YTi2Ru3 (space group P4/mmm), (110) surface, 8.8 Å film
functional: r2SCAN meta-GGA
work function: 4.00 eV